pyrochlore Ta$_{2}$Sn$_{2}$O$_{7}$, on the r2SCAN structure / HSE06 with spin-orbit coupling / theoretical least direct gap 2.30 eV